We ran LDA (VWN) on Ti4AlAg3 (I4/mmm) and found that its calculated Eg is 0.00 eV. We ran HSE06 on InGaPAs (P3m1) (on the lattice of InAlPAs) and found that its calculated Eg is 1.10 eV.